Simulation summary

We ran HSE03 on Sc2AsTe (C2/m) and found that its electronic density of states near the Fermi level (within about 0.4 eV) is 0.388 states/eV per atom.
We ran DFT-r2SCAN on Nb5Ga (P2/m) and found that its electronic density of states near the Fermi level (within about 0.4 eV) is 0.861 states/eV per atom and its highest Γ-point phonon frequency of the simulation cell is 240.1 cm⁻¹.